Calculated properties

* ordered SrPt<sub>2</sub>Sn<sub>0.5</sub>Ge<sub>1.5</sub> in No. 115: r2SCAN meta-GGA mean Bader charge on strontium atoms 1.44 e, mean Bader charge on platinum atoms -1.09 e, mean Bader charge on tin atoms 0.60 e, mean Bader charge on germanium atoms 0.29 e
* Ag3AsO4 in C2/c: r2SCAN meta-GGA mean Bader charge on silver atoms 0.64 e, mean Bader charge on arsenic atoms 2.76 e, mean Bader charge on oxygen atoms -1.17 e
* Zr<sub>3</sub>SbN in No. 63: r2SCAN meta-GGA mean Bader charge on zirconium atoms 1.25 e, mean Bader charge on antimony atoms -1.80 e, mean Bader charge on nitrogen atoms -1.96 e
* Sn<sub>4</sub>AuAg in No. 10: r2SCAN meta-GGA mean Bader charge on silver atoms -0.39 e, mean Bader charge on gold atoms -0.94 e, mean Bader charge on tin atoms 0.33 e
* Ba<sub>3</sub>SeS<sub>2</sub> in No. 71: r2SCAN+rVV10 mean Bader charge on barium atoms 1.45 e, mean Bader charge on selenium atoms -1.43 e, mean Bader charge on sulfur atoms -1.47 e
* La3Fe in P-1: r2SCAN meta-GGA mean Bader charge on lanthanum atoms 0.46 e, mean Bader charge on iron atoms -1.38 e
* CuRu<sub>3</sub>Ti<sub>4</sub> in No. 47: r2SCAN meta-GGA mean Bader charge on titanium atoms 1.40 e, mean Bader charge on ruthenium atoms -1.54 e, mean Bader charge on copper atoms -0.97 e
* Ga<sub>2</sub>Rh<sub>4</sub>La<sub>3</sub> in No. 12: r2SCAN meta-GGA mean Bader charge on lanthanum atoms 1.39 e, mean Bader charge on rhodium atoms -1.06 e, mean Bader charge on gallium atoms 0.04 e
* Pd<sub>3</sub>Mg<sub>9</sub>Ca in No. 12: r2SCAN meta-GGA mean Bader charge on calcium atoms 1.33 e, mean Bader charge on magnesium atoms 1.14 e, mean Bader charge on palladium atoms -3.88 e
* Y4Pt2O in P21/m: r2SCAN meta-GGA mean Bader charge on yttrium atoms 1.64 e, mean Bader charge on platinum atoms -2.55 e, mean Bader charge on oxygen atoms -1.48 e
* Cs<sub>3</sub>SbSe<sub>4</sub> in No. 62: r2SCAN+rVV10 mean Bader charge on cesium atoms 0.80 e, mean Bader charge on antimony atoms 1.19 e, mean Bader charge on selenium atoms -0.90 e
* Al<sub>3</sub>PdCa<sub>4</sub> in No. 25: r2SCAN meta-GGA mean Bader charge on calcium atoms 1.32 e, mean Bader charge on palladium atoms -2.32 e, mean Bader charge on aluminum atoms -0.99 e
* Al<sub>4</sub>Rh in No. 15: r2SCAN meta-GGA mean Bader charge on rhodium atoms -4.75 e, mean Bader charge on aluminum atoms 1.19 e
* Al<sub>2</sub>Mo<sub>3</sub>C in No. 213: r2SCAN meta-GGA mean Bader charge on molybdenum atoms 0.12 e, mean Bader charge on aluminum atoms 0.58 e, mean Bader charge on carbon atoms -1.51 e
* Al<sub>2</sub>Zn<sub>6</sub>Mg in No. 71: r2SCAN meta-GGA mean Bader charge on magnesium atoms 1.58 e, mean Bader charge on zinc atoms -0.57 e, mean Bader charge on aluminum atoms 0.93 e
* Sn<sub>4</sub>Cu<sub>4</sub>Er<sub>3</sub> in No. 12: r2SCAN meta-GGA mean Bader charge on erbium atoms 1.55 e, mean Bader charge on copper atoms -0.38 e, mean Bader charge on tin atoms -0.78 e